Calculated properties

HSE06 on r2SCAN geometries predicts that a Zn atom (neighbours O at 1.94, 2.01 and 2.03 Å; H at 1.77 Å; nearest metal Zn at 3.10 Å; 1.77 Å from the defect) at an O vacancy holding one H (charge 0; as H on metal; the missing O was bonded to 1 Ga and 3 Zn; nearest metals Zn at 1.7 Å, Zn at 1.9 Å, Ga at 2.1 Å, Zn at 2.2 Å and In at 3.4 Å) in amorphous InGaZnO4 (remark: a learned potential made the glass; it may ionize in a larger cell; this form is never the stable one in HSE06) has a s-projected atomic spin population (PAW sphere) of 0.006 electrons, a p-electron spin moment of the atom within its PAW sphere of 0.009 electrons and a d contribution to the atomic spin moment inside the PAW sphere of 0.008 electrons.